DFT results

We ran DFT (r2SCAN) on an O atom (bonded to 3 In and 1 Zn; 3.98 Å from the defect) at interstitial H (charge +1; as a hydroxyl; nearest metals Zn at 2.4 Å, Zn at 2.6 Å, Zn at 2.8 Å, Ga at 2.9 Å and In at 3.0 Å) in amorphous In-Ga-Zn oxide (In:Ga:Zn = 1:1:2) (remark: such values missed their lab check; a learned potential made the glass; includes a lasting rearrangement of the glass) and found that its ¹⁷O NMR quadrupolar coupling parameter C_Q is 1.80 MHz and its asymmetry parameter η of the electric field gradient tensor is 0.47.
We ran HSE06+D3(BJ) on Mo_Si near the a-SiO2/monolayer MoS2 interface (4-coordinated site (all O) in amorphous SiO2, 6.9 Å away from interface 2) (remark: one site in one model; this method missed its lab check) and found that its thermodynamic charge transition level ε(+1/0) relative to the valence band maximum of monolayer MoS2 is 0.53 eV, its (+1/0) transition level below the conduction band minimum of monolayer MoS2 is 1.59 eV, its thermodynamic charge-state transition energy (+1/0) measured from the valence band top of amorphous SiO2 is 3.27 eV and its E_CBM(a-SiO2) − ε(+1/0) is 4.20 eV.
When a Zn atom (bonded to 4 O; 2.46 Å from the defect) at interstitial H (charge +1; as a hydroxyl; nearest metals Zn at 2.4 Å, Zn at 2.4 Å, Zn at 2.5 Å, Zn at 2.6 Å and In at 2.6 Å) in amorphous In-Zn oxide (In:Zn = 1:2) is calculated with LAK on r²SCAN geometries (remark: such values missed their lab check; a learned potential made the glass), the nuclear quadrupole coupling constant C_Q of ⁶⁷Zn is -21.6 MHz.
We ran PBE0-D3(BJ)/SMD//B3LYP-D4 with no outer waters on the aqueous-phase ligand exchange between [NbO(C6H5O2)(OH)2(H2O)] and C6H6O2 yielding [Nb(C6H4O2)(C6H5O2)(OH)2(H2O)] + H2O (ligand, in any protonation state: catecholate) (remark: not checked against measurements, and ωB97M-V/SMD's mean absolute error on binding constants is 9.3 log units) and found that its base-10 logarithm of the equilibrium constant at 25 °C is 2.5.
When the decomposition CH3OH* → CH3* + OH* at 1.3 PhEt nm⁻² precoverage on Ru(0001) (1.59 nm² cell, PhEt: ethylbenzene) is calculated with optB88-vdW//rev-vdW-DF2 (remark: the same calculation in rev-vdW-DF2 missed its lab check on clean surfaces' barriers; only an estimate, as no saddle converged; the clean surface's cell may differ in width), the transition-state destabilisation relative to the clean surface, both energies referenced to the gas (positive = less stable) is -0.47 eV.
We ran DFT (r2SCAN) on interstitial O next to a vacancy of Al in Al3Zr (I4/mmm) (vacancy on the 4e Al site, D023 structure) and found that its relaxation volume V_rel calculated with a supercell of 200 lattice sites is 7.2 Å^3, its shortest defect–Al distance is 1.78 Å, its distance from the O defect atom to the center of the vacant site is 1.98 Å and its Bader charge of the O defect atom is -1.69 e.
We ran LAK on r²SCAN geometries on an O atom (bonded to 1 In and 2 Ga; 2.67 Å from the defect) at interstitial H (charge -1; as H on metal; nearest metals In at 1.8 Å, Ga at 2.9 Å, Ga at 3.0 Å, Ga at 3.2 Å and Ga at 3.3 Å) in amorphous In-Ga oxide (In:Ga = 1:1) (remark: such values missed their lab check; a learned potential made the glass; usually not the lowest form at this charge) and found that its ¹⁷O NMR quadrupolar coupling parameter C_Q is 6.32 MHz.
We ran PBEsol on HSE06 geometries on the S_N-Sc_Al complex in wurtzite AlN (#186) (charge 0, spin 1/2, about Cs symmetry, nucleus: S with 3 Al at 2.19 Å and 1 Sc at 2.39 Å, part of the defect, 2.39 Å from the atom with the most spin) (remark: the isotropic part lacks core polarization) and found that its A_iso(³³S) is -6.70 MHz and its uniaxial hyperfine constant (A∥ − a)/2 of sulfur-33 is -0.35 MHz.
We ran HISS on oxygen vacancy near the a-ZrO2/a-SiO2 interface (at a depth of 0.6 Å in amorphous ZrO2 from interface 2, with 1 Si and 2 Zr nearest neighbors, E_F = E_VBM of a-ZrO2, relative to molecular O2) (remark: one site in one model; a nearby site is lower; a lower state of another sort isn't counted; not checked against measurements) and found that its defect formation energy E_f for q = +1 is 3.36 eV.
When the reaction AlCpI2* → AlI2* + (Cp)* on Al/Cu-terminated θ-CuAl2(101) is calculated with rev-vdW-DF2, the length of the breaking Al-C bond in the transition state is 3.62 Å, the magnitude of the imaginary vibrational wavenumber at the saddle point, slab kept rigid is 33 cm^-1, the net Bader charge of the adsorbate at the transition state is -0.62 e and the ΔE_ZPE‡ for the forward reaction is -0.02 eV.
We ran HSE06 on r²SCAN+rVV10 geometries on GaN (wurtzite), Mg content 16.7% and Zr content 16.7% of cation sites (ε = -2% (biaxial), (0001) film, Ga32Mg8Zr8N48 SQS supercell, collective wurtzite-to-wurtzite inversion via the layered-hexagonal geometry) and found that its computed electronic band gap (at the transition state) is 2.75 eV.
We ran PBEsol on r²SCAN geometries on an added Ag atom in a-Al2O3 (q = 0, average of the lowest-energy sites of the cells) (remark: not checked against measurements; a learned potential made the glass; the glass settled further in some cells) and found that its incorporation energy with respect to bulk Ag is 2.58 eV and its solution energy relative to a free silver atom is -0.50 eV.
We ran DFT (r2SCAN) on the Sr_Hf-Ti_Hf complex in monoclinic HfO2 (#14) (energetically preferred configuration in each charge state) (remark: not checked against measurements) and found that its Ω_rel for q = -2 with E_F at the valence-band maximum is 12.9 Å^3, its V_rel (q = -2, E_F = CBM) is 11.2 Å^3, its gradient of formation energy against tensile biaxial strain, (001) plane, charge -2, p-type limit (E_F at VBM) is -180 meV/% and its formation energy change per unit tensile strain under [100] uniaxial stress, q = -2, E_F at the valence band maximum is -143 meV/%.
When the gas-phase protolysis NbCp(CO)4 + N2H4 → Nb(NH2NH)(CO)4 + CpH is calculated with transition-state theory with Eckart tunneling on PBE0-D3(BJ)//ωB97X-D3(BJ) (remark: the same calculation in ωB97M-V missed its lab check on rates), the log₁₀ of the rate coefficient in cm³ molecule⁻¹ s⁻¹ at 100 °C in the high-pressure limit is -32.0, the log₁₀ of the rate coefficient in cm³ molecule⁻¹ s⁻¹ at 200 °C in the high-pressure limit is -28.4, the log₁₀ of the rate coefficient in cm³ molecule⁻¹ s⁻¹ at 300 °C in the high-pressure limit is -26.1 and the log₁₀ of the rate coefficient in cm³ molecule⁻¹ s⁻¹ at 400 °C in the high-pressure limit is -24.4.
When the Li_Ga-Va_O complex in β-Ga2O3 (#12) (O site with 3 Ga neighbours at a mean 1.91 Å and Ga site with 6 O neighbours at a mean 2.00 Å, magnetic moment 1 μ_B at q = -1 and 0 μ_B at q = -2, metastable configuration at q = -2) is calculated with hybrid DFT (HSE06) (remark: one charge is never the lowest (negative U); the host also self-traps holes; from an extrapolated curve; such barriers missed their lab check, and real ones can be far lower), the hole capture barrier E_b (classical, CCD, initial charge state q = -2) is 0.72 eV.
We ran hybrid DFT (HSE06) on the point defect Au_i in YAG (Y3Al5O12) (remark: a lower state may be missing; this method missed its lab check) and found that its highest stable charge state is 3 e and its lowest value of q among the stable charge states is -1 e.
We ran ωB97M-V/SMD//B3LYP-D4 on the initial intermediate in aqueous-phase Si–Ge bond breaking by HF2⁻ in the SiH2(GeH3)–GeH3 cluster model of SiGe (4 further explicit waters, etchant at 1 mol/L, associative path; at this point: adduct) and found that its Si-Ge Wiberg bond order (bond to the leaving group) is 0.76, its partial charge on the central Si from IAO population analysis is 0.60 e, its intrinsic atomic orbital (IAO) charge of the departing germanium is 0.00 e and its Wiberg bond index (WBI) for the new Si-F bond is 0.31.
When an added Si atom in a-Ta39Al14N47 (largest-void insertion with ionic relaxation, mean of the per-site values) is calculated with DFT (r2SCAN) (remark: a learned potential made the glass), the electrons lost by Si at the lowest-barrier hop's transition state (Bader analysis) is 0.54 e, the atoms-in-molecules (AIM) volume of Si at the saddle of the easiest diffusion jump is 12.8 Å^3, the local moment on the Si atom at the top of the lowest migration barrier is 0 μ_B and the distance from Si to its nearest atom at the easiest hop's saddle is 1.95 Å.
We ran LAK on r²SCAN geometries on a Zn atom (neighbours O at 1.95, 1.95, 1.98 and 2.17 Å; nearest metal Zn at 2.86 Å; 2.96 Å from the defect) at interstitial H (charge +1; as a hydroxyl; nearest metals Zn at 2.4 Å, Zn at 2.5 Å, Zn at 2.5 Å, Zn at 2.6 Å and In at 2.7 Å) in amorphous In-Zn-O with In:Zn = 1:5 (remark: such values missed their lab check; a learned potential made the glass) and found that its nuclear quadrupole coupling constant C_Q of ⁶⁷Zn is 16.0 MHz and its asymmetry parameter η of the electric field gradient tensor is 0.55.
We ran r²SCAN+rVV10 on the NiAl(110) surface carrying 26.0 adsorbed oxygen atoms per nm², with no adsorbates beforehand (0.92 nm^2 surface supercell) (remark: a rebuilt layer, which a real surface needn't reach; from a provisional projection) and found that its average Al-Ni back-bond ICOHP before surface modification (bonds that stay intact, surface Al that receives 4 added O) is -1.22 eV and its bond-averaged ICOHP for intact back bonds from surface Al with 4 added O to neighboring Ni, after modification is -0.41 eV.
We ran B3LYP-D4/C-PCM on the third TS of the aqueous WO2(OH)-OWO2OH + H3PO4 reaction (W-O bond-breaking pathway, cluster model of WO3) (no further explicit waters, etchant at 1 mol/L, a path on which the metal first binds the new group; at this point: W-O breaks) and found that its W(central)–O(leaving) bond length is 3.088 Å and its magnitude of the imaginary vibrational frequency is 78 cm^-1.
We ran DFT (r2SCAN) on CdTe (F-43m) (in biaxial tension in (111), equal strains in the plane, free along its normal) and found that its length of the most stretched Cd–Te bond at 0% biaxial strain is 2.838 Å, its length of the most stretched Cd–Te bond at 0.8% biaxial strain is 2.849 Å, its length of the most stretched Cd–Te bond at 2% biaxial strain is 2.867 Å, its length of the most stretched Cd–Te bond at 4% biaxial strain is 2.901 Å, its length of the most stretched Cd–Te bond at 6% biaxial strain is 2.939 Å and its length of the most stretched Cd–Te bond at 8% biaxial strain is 2.980 Å.
We ran DD-PBE0 on interstitial H in amorphous Sn-Zn oxide (Sn:Zn = 1:1) (155-atom sample no. 1, Fermi level at the conduction band minimum, against ½H2) (remark: a learned potential made the glass; the activation energy is too high, to judge by measurements on In-Ga-Zn oxides) and found that its E_f + E_m (lowest formation energy, long-range migration barrier), q = +1 is 0.48 eV.
When a surface Al atom (bonded to 3 O and 2 Cl; 1.9 Å below the adsorbate-free surface's top heavy atom) beside the adsorbed product of the step O-H* + Zr(NMe2)4 → O-Zr(NMe2)3* + HNMe2 on chlorinated α-phase Al2O3(0001) bearing 5.1 terminal chlorine (Cl) and 5.1 bridging OH groups per nm² (coverage = 0.73/nm2) is calculated with PBEsol ΔSCF on r²SCAN+rVV10 geometries (remark: its lab check passed, but had no case like this; the product may have lower forms), the Al 2p3/2 relative binding energy (substrate line set to zero) is 0.10 eV.